DFT results

formula; symmetry; system; theory; intrinsic (undoped) thermoelectric power at 300 K [μV/K]
intermetallic Li2TbGa; Fm-3m; temperature: 300; a constant relaxation time in r2SCAN with spin-orbit coupling; -18